Computed values

NiRhTe in P4/nmm by r2SCAN+rVV10 -> mass density 10.22 g/cc, cohesion energy 4.46 eV atom⁻¹, DOS at the Fermi level 0.964 per eV per atom
Ni6SnW in P21/m, #11 by r2SCAN meta-GGA -> magnetization M 0.00 μB per atom
niobium pentachloride in C2/m, #12 by G0W0 with spin-orbit coupling -> calculated energy band gap 4.19 eV; vs experiment: band gap = 2.7 eV
As4CuFe3Mn4 in Pm, #6 by r2SCAN meta-GGA -> shear modulus 44 GPa, Young's modulus (Y) 114 GPa